Calculated properties

compound & symmetry & case & theory & result \\
\hline
C2SiTi3 & P6_3/mmc, #194 & Re_i migration & r²SCAN & Bader charge of Re (in the lowest state) -1.49 e; magnetic moment of Re (in the lowest state) 0 μB; relaxation volume (in the lowest state) 14.4 Å³; shortest Re-Si distance (in the lowest state) 2.33 Å; shortest Re-Ti distance (in the lowest state) 2.55 Å \\
single Re atom on freestanding 1H-WSe2 monolayer with two adjacent Se column vacancies (four Se atoms missing) & - & in its adsorbed configuration & r2SCAN+rVV10 & Bader charge of Re -0.25 e; Hirshfeld moment of Re 0.13 μB; net spin moment 1 μB; shortest Re-W distance 2.40 Å; shortest Re-Se distance 2.62 Å \\
NTa & P-6m2, #187 & interstitial rhenium (Re_i) & r²SCAN & Bader charge of Re -0.24 e; magnetic moment of Re 0 μB; relaxation volume 26.1 Å³; shortest Re-N distance 1.84 Å; shortest Re-Ta distance 2.36 Å \\